SevenNet-0 (machine-learned potential) predicts that Zr2VW3 (Cmmm) has a bulk modulus of 209 GPa.
HSE06@PBE predicts that SnGe3Se2Te2 (Pm) (-1.5% equibiaxial strain in (001), other strain components zero) has a calculated smallest direct gap of 0.831 eV.
GW (G₀W₀@PBE) predicts that PtPF (P3m1) (pressure: 2 GPa) has a calculated smallest direct gap of 2.037 eV.
PET-OMat-S (machine-learned potential) gives CaNi2Si2 (I4/mmm) a volume of 15.3 Å³/atom.